Computed values

- cubic NiSi₂ (space group Fm-3m, cubic): DFT-r2SCAN net magnetic moment μ 0.00 Bohr magnetons per atom
- LiLa3Ti2O9 (space group P21/c): DFT-HSE06 net magnetic moment μ 0.00 Bohr magnetons per atom